Computed values

Task: estimate the r2SCAN result for ZnGa2GeN4 (Pmn21) (temperature: 300).
Answer: lattice thermal conductivity in its best direction at 300 K by the Boltzmann equation in r2SCAN 94.64 W/(m K), mean lattice thermal conductivity with one isotope of each element at 300 K by the Boltzmann equation in r2SCAN 99.73 W/(m K), share of the heat-carrying phonons' scattering that is by four-phonon collisions at 300 K by the Boltzmann equation in r2SCAN 3.7 %, free path beyond which half of the heat is carried at 300 K by the Boltzmann equation in r2SCAN 596.0 nm, lattice thermal conductivity along a at 300 K by the Boltzmann equation in r2SCAN 89.10 W/(m K) and lattice thermal conductivity along b at 300 K by the Boltzmann equation in r2SCAN 90.59 W/(m K)

Task: estimate the r2SCAN result for Mg$_{3}$InB$_{2}$ (P3m1) (spin-orbit: if heavy).
Answer: phonon-limited resistivity at 300 K along the best direction 8.01 μΩ cm, ratio of the highest to the lowest resistivity by direction 2.17, phonon-limited resistivity at 77 K by Ziman's formula in r2SCAN, with any correction for spin-orbit coupling 1.64 μΩ cm, rise of the phonon-limited resistivity with temperature at 300 K in r2SCAN, with any correction for spin-orbit coupling 0.387 % per K, Drude lifetime of the electrons at 300 K in r2SCAN, with any correction for spin-orbit coupling 12.7 fs and plasma energy in r2SCAN, with any correction for spin-orbit coupling 6.29 eV

Task: estimate the r2SCAN result for ScGeSe$_{3}$ (R$\bar{3}$).
Answer: formation energy -1.11 eV per atom

Task: estimate the r2SCAN+rVV10 result for Ca$_{2}$RuC$_{18}$H$_{18}$Br$_{6}$ (P$\bar{3}$).
Answer: volume 11.8 Å³ per atom

Q: What does r2SCAN give for PrAuAl (Pnma)?
A: The phonon-limited resistivity at 300 K along the best direction in r2SCAN is 70.15 μΩ cm, the ratio of the highest to the lowest resistivity by direction in r2SCAN is 1.62, the phonon-limited resistivity at 77 K by Ziman's formula in r2SCAN is 17.15 μΩ cm, the rise of the phonon-limited resistivity with temperature at 300 K in r2SCAN is 0.351 % per K, the Drude lifetime of the electrons at 300 K is 5.6 fs and the plasma energy in r2SCAN is 3.16 eV.

Task: estimate the LDA result for YGe$_{3}$ (Cmcm).
Answer: formation energy -0.55 eV per atom

Task: estimate the r2SCAN result for In3SnSe4 (Pm-3m).
Answer: density 6.29 g/cm³, energy above competing phases 121 meV/atom, cohesive energy 3.07 eV/atom and states at Fermi level 0.47 per eV per atom

Q: What does r2SCAN give for a (10$\bar{1}$3)-oriented NbZn$_{2}$ surface (P6$_{3}$/mmc)?
A: The surface energy is 2.09 J/m².

Task: estimate the r2SCANh result for Li$_{2}$Sr$_{4}$(O$_{2}$)$_{5}$ (C2/m).
Answer: formation energy -1.91 eV per atom

Q: What does HSE06 give for K3Sn(B12Br12)Br3 (R3)?
A: The theoretical least direct gap is 3.45 eV and the theoretical band gap with spin-orbit coupling is 3.31 eV.

Q: What does r2SCAN give for the (001) surface of Bi2Te3 (Fddd)?
A: The surface energy is 0.20 J/m².

Task: estimate the r2SCAN result for SrOs$_{2}$Be$_{2}$ (I4/mmm).
Answer: formation energy 0.16 eV per atom

Task: estimate the Boltzmann equation in r2SCAN result for CeHfSbO6 (P-31c) (temperature: 300).
Answer: mean width of the phonons, as a share of their frequency, at 300 K by the Boltzmann equation in r2SCAN 1.30 % and share of the lattice thermal conductivity that is tunnelling between modes at 300 K by the Boltzmann equation in r2SCAN 4.12 %

Task: estimate the Boltzmann equation in PET-MAD, on a structure that the potential relaxed and DFT didn't result for Pb$_{5}$Bi$_{4}$Sn$_{2}$Te$_{11}$Se$_{2}$ (P$\bar{1}$) (temperature: 300).
Answer: share of the lattice thermal conductivity that is tunnelling between modes at 300 K by the Boltzmann equation in a learned potential 38.07 %, share of the heat-carrying phonons' scattering that is by four-phonon collisions at 300 K by the Boltzmann equation in a learned potential 8.9 %, free path beyond which half of the heat is carried at 300 K by the Boltzmann equation in a learned potential 17.7 nm, lattice thermal conductivity along a at 300 K by the Boltzmann equation in a learned potential 0.70 W/(m K), lattice thermal conductivity along b at 300 K by the Boltzmann equation in a learned potential 0.68 W/(m K) and lattice thermal conductivity along c at 300 K by the Boltzmann equation in a learned potential 0.65 W/(m K)

Task: estimate the r2SCAN result for Chevrel-phase LaMo$_{6}$Se$_{8}$.
Answer: bulk modulus 74 GPa

Task: estimate the r2SCAN with the gap of HSE06, with independent particles result for Lu$_{2}$Si$_{2}$O$_{7}$ (P4$_{1}$2$_{1}$2).
Answer: highest principal long-wave refractive index 1.79 and energy of the single oscillator that stands for its dispersion 12.8 eV

Task: estimate the r2SCAN+D4 result for AsP (Cmc2$_{1}$) (temperature: 300).
Answer: lattice thermal conductivity along c at 300 K by the Boltzmann equation in r2SCAN 20.45 W/(m K)

Task: estimate the r2SCAN+rVV10 result for Mg2Pd3O8 (C2/m).
Answer: formation energy -1.30 eV per atom

Q: What does r2SCAN give for MgAgAl (Cmcm)?
A: The volume is 18.0 Å³ per atom.

Q: What does r2SCAN+U give for ZnNi$_{2}$O$_{4}$ (I4$_{1}$/a)?
A: The largest atomic moment is 1.00 μB, the magnetisation is 0.34 T and the lead of parallel spins over the best other order is 8 meV per magnetic atom.

Q: What does r2SCAN give for GaAl$_{5}$Te$_{9}$ (Cm)?
A: The bulk modulus is 26 GPa.

Q: What does Boltzmann equation in PET-OMat, on a structure that the potential relaxed and DFT didn't give for KNi$_{2}$O$_{4}$ (P2$_{1}$/m) (temperature: 300)?
A: The share of the lattice thermal conductivity that is tunnelling between modes at 300 K by the Boltzmann equation in a learned potential is 5.71 %, the share of the heat-carrying phonons' scattering that is by four-phonon collisions at 300 K by the Boltzmann equation in a learned potential is 5.3 %, the free path beyond which half of the heat is carried at 300 K by the Boltzmann equation in a learned potential is 8.5 nm, the lattice thermal conductivity along a at 300 K by the Boltzmann equation in a learned potential is 7.91 W/(m K), the lattice thermal conductivity along b at 300 K by the Boltzmann equation in a learned potential is 10.89 W/(m K) and the lattice thermal conductivity along c at 300 K by the Boltzmann equation in a learned potential is 2.35 W/(m K).

Task: estimate the r2SCAN result for Li$_{3}$MgHf$_{8}$Zr$_{4}$N$_{16}$ (P4/mmm).
Answer: width of the clear window above the lowest plasmon 0.41 eV, width of the hyperbolic range of photon energy 0.36 eV, chroma C* 35, lightness L* 47, redness a* 32 and yellowness b* -12

Q: What does r2SCAN give for Zr$_{2}$MoC$_{3}$ (P6$_{3}$/mmc)?
A: The density is 7.28 g/cm³, the energy above competing phases is 1 meV/atom, the cohesive energy is 7.36 eV/atom and the states at Fermi level is 0.02 per eV per atom.

Q: What does r2SCAN+U give for GdTiTaO6 (Pna21) (temperature: 300) (remark: without scattering by spins)?
A: The lattice thermal conductivity in its best direction at 300 K by the Boltzmann equation in r2SCAN+U is 7.29 W/(m K), the mean lattice thermal conductivity with one isotope of each element at 300 K by the Boltzmann equation in r2SCAN+U is 5.72 W/(m K), the lattice thermal conductivity along a at 300 K by the Boltzmann equation in r2SCAN+U is 4.38 W/(m K), the lattice thermal conductivity along b at 300 K by the Boltzmann equation in r2SCAN+U is 5.28 W/(m K) and the lattice thermal conductivity along c at 300 K by the Boltzmann equation in r2SCAN+U is 7.29 W/(m K).

Task: estimate the r2SCAN+U result for Mg3VO4 (Cmmm).
Answer: shear modulus 127 GPa and Young's modulus 306 GPa

Task: estimate the HSE06, intrinsic part, bands filled at 300 K result for LiCu3Bi8Te2 (R3m).
Answer: spin Hall conductivity in HSE06 401 ħ/e S/cm and spin Hall conductivity in HSE06 with the spin along its own flow 637 ħ/e S/cm

Task: estimate the r2SCAN result for TlGa$_{3}$Al$_{4}$I$_{16}$ (P1).
Answer: formation energy -0.69 eV per atom

Task: estimate the r2SCAN result for a (101)-oriented Zr$_{2}$CoNiGeSb surface (I2$_{1}$2$_{1}$2$_{1}$) (spin-unpolarized).
Answer: surface energy 1.97 J/m²

Q: What does HSE06 give for ordered Ga$_{0.2}$Al$_{0.8}$As (R3m)?
A: The least vertical distance from the electrons' band to the next, near its edge, in HSE06, up to 5 eV is 0.36 eV and the limited density-of-states mass of the electrons in HSE06 is 0.75 mₑ.

Task: estimate the PBEsol result for Sc$_{2}$SbBr$_{2}$ (P$\bar{3}$m1) (wavelength: 555, thickness: 200).
Answer: least plasma energy over polarisations 0.51 eV, ratio of the second-greatest to the greatest of the three principal plasma energies 1, reflectance at 555 nm 21 %, plasmonic quality −ε1/ε2 at 555 nm 0.00, lightness L* 52 and redness a* -2

Task: estimate the Boltzmann equation in PET-MAD, on a structure that the potential relaxed and DFT didn't result for LiScTiO$_{4}$ (P4$_{1}$22) (temperature: 300).
Answer: share of the lattice thermal conductivity that is tunnelling between modes at 300 K by the Boltzmann equation in a learned potential 21.68 %, share of the heat-carrying phonons' scattering that is by four-phonon collisions at 300 K by the Boltzmann equation in a learned potential 9.3 %, free path beyond which half of the heat is carried at 300 K by the Boltzmann equation in a learned potential 10.1 nm, lattice thermal conductivity along a at 300 K by the Boltzmann equation in a learned potential 4.45 W/(m K), lattice thermal conductivity along b at 300 K by the Boltzmann equation in a learned potential 4.45 W/(m K) and lattice thermal conductivity along c at 300 K by the Boltzmann equation in a learned potential 5.61 W/(m K)